Simulation summary

crystal & symmetry & system & functional & remark & result \\
\hline
BiZnSrNa & F-43m & - & rev-vdW-DF2 & - & average volume per atom 29.4 Å³/atom \\
In2BC2 & I4/mmm & - & optB88-vdW & - & E_form 0.75 eV/atom \\
SnIn2ZnSr & I4mm & - & SevenNet-0 (machine-learned potential) & without LO-TO splitting & maximum zone-center phonon frequency (no LO-TO splitting) 157 1/cm \\
PbBrI & R-3m & -1% biaxial strain parallel to (0001) & LDA & - & calculated minimum direct energy gap 1.980 eV \\
MgBaSe2 & R3m & - & r²SCAN & - & E_form -1.77 eV/atom \\
Cs2K2OAt2 & I4/mmm & - & HSE12s+SOC & - & frequency of the highest optical mode at Γ in the computed cell 274.4 1/cm \\
Al2In3N4As & R3m & -3% biaxial strain parallel to (10-10) & PET-OMat-S (machine-learned potential) & - & average volume per atom 15.6 Å³/atom \\
RhAuTe2 & R-3m & - & PBEsol & - & ΘD (elastic) 164.2 K \\
KRbH2 & R3m & - & PBEsol & - & directional harmonic mean hole mass ⟨1/mh*⟩⁻¹ 0.984 m₀; shear modulus (VRH average) 8.90 GPa; E_Hill 21.83 GPa; C11 25.63 GPa; C12 8.83 GPa \\
GaAlN2 & P3m1 & - & MS2 & - & average volume per atom 10.8 Å³/atom \\
Ca3S2Se & Immm & - & PBEsol & - & E_form -2.14 eV/atom \\
Zn2Ag2Eu & I4/mmm & - & SevenNet-l3i5 (machine-learned potential) & - & bulk modulus B0 56 GPa \\